DFT results

CuVO3 (Cm), (010) surface, 6.3 Å film
functional: DFT (PBEsol)
theoretical band gap: 0.37 eV